Computed values

crystal & system & functional & F_restoring on Cu at t = 98.04 fs [eV/Å] & F_restoring on Cu at t = 120.01 fs [eV/Å] & F_restoring on Cu at t = 147.49 fs [eV/Å] & F_restoring on Cu at t = 175.93 fs [eV/Å] & F_restoring on Cu at t = 217.78 fs [eV/Å] \\
\hline
bare (110) face of Cu & recoil ejection of Cu from the surface, kick along the outward normal to the Cu atom, which has 11 Cu-Cu bonds to the surface and lies 1.14 Å below the highest atom, 0.72 nm² cell at 0 K, one trajectory after a recoil of 5.978 eV & r2SCAN molecular dynamics & 1.56 & 1.32 & 1.01 & 0.51 & 0.13 \\